Calculated properties

When delta′-Ti₂N in I4₁/amd (uniaxially strained by +2.4% along [001], zero transverse strain) is calculated with DFT-r2SCAN, the mean nearest-neighbor separation is 2.076 angstrom, the shortest N–neighbor distance in the first coordination shell is 2.076 angstrom and the distance from nitrogen to the furthest atom in its first coordination sphere is 2.078 angstrom.

We ran PBEsol+D3 on C₇H₉NO₆S in P1̄ (at p = 1 GPa) and found that its calculated lowest direct bandgap is 3.254 eV.